Simulation summary

wurtzite-type GaN with magnesium substituted on 8.33% and zirconium on 8.33% of the cation sites (fully relaxed, single Ga40Mg4Zr4N48 SQS) was studied in PBEsol (remark: not checked against measurements), where its lattice parameter a equals 3.237 Å and its c equals 5.201 Å.